First-principles data

Compound & Space group & Case & Functional & Valence band maximum below the vacuum level [eV] \\
\hline
hexagonal Rb$_{2}$Mo$_{3}$O$_{9}$(SeO$_{3}$) & P6$_{3}$, #173 & (10$\bar{1}$0) face, terminated by O (out of MoO$_{4}$), with half a plane of Se, O, MoO$_{3}$ (out of MoO$_{4}$) and MoO$_{2}$ beneath, from the bulk band edges & r²SCAN & 7.36 \\
LaCuW2O8 & P-1 & (010) surface, ending in O over O, from the bulk band edges & HSE & 6.35 \\
(110)-oriented orthorhombic Mg$_{3}$Nb$_{2}$O$_{8}$ surface & Cmce, #64 & O-terminated, with half a plane of O and MgNbO beneath, from the bulk band edges & r²SCAN & 8.41 \\
monoclinic YDS (Y$_{2}$Si$_{2}$O$_{7}$) & P2$_{1}$/m, #11 & (001) face, terminated by 2 O, with Si beneath, from the bulk band edges & r²SCAN & 8.43 \\
(001)-oriented monoclinic Sr$_{2}$SnSbAs surface & P2$_{1}$/m, #11 & SrSb-terminated, with Sn beneath, from the bulk band edges & HSE & 3.64 \\
As2O5 & P41212 & (100) surface, ending in 2 O over As, from the bulk band edges & HSE & 10.79 \\
VF5 & Pnma & (001) surface, ending in F over F and 2 F, from the bulk band edges & HSE & 11.75 \\
BaCa2P2 & P-3m1 & (10-11) surface, ending in Ca over P, from the bulk band edges & HSE & 3.66 \\
NbS4 & C2/c & (11-1) surface, ending in 3 S over S, from the bulk band edges & HSE & 5.14 \\
(100)-oriented cubic Bi$_{13}$O$_{20}$ surface & I23, #197 & terminated by 2 O, with 4 Bi beneath, from the bulk band edges & r²SCAN & 4.96 \\
TlSbTe2 & R-3m & (0001) surface, ending in half a plane of Tl over Te, from the bulk band edges & r2SCAN+rVV10 & 3.69 \\
Zn2Si2As3P & C2 & (11-1) surface, ending in ZnAs over SiAs, from the bulk band edges & HSE & 5.47 \\
(100)-oriented triclinic C$_{11}$H$_{10}$Cl$_{2}$CuIN$_{2}$S$_{2}$ surface & P$\bar{1}$, #2 & Cl-terminated, with H beneath, from the bulk band edges & HSE & 5.56 \\
SrBi2Ta2O9 & I4/mmm & (101) surface, ending in half a plane of O over Bi, from the bulk band edges & HSE & 6.93 \\
NaYTiO4 & Pbcm & (211) surface, ending in O (out of Na2O) over 2 Na (out of Na2O) and 2 O, from the bulk band edges & HSE & 6.75 \\
(010)-oriented orthorhombic Sr$_{3}$Se$_{2}$S surface & Immm, #71 & Sr$_{3}$Se$_{2}$S-terminated, with Sr$_{3}$Se$_{2}$S beneath, from the bulk band edges & HSE & 5.05 \\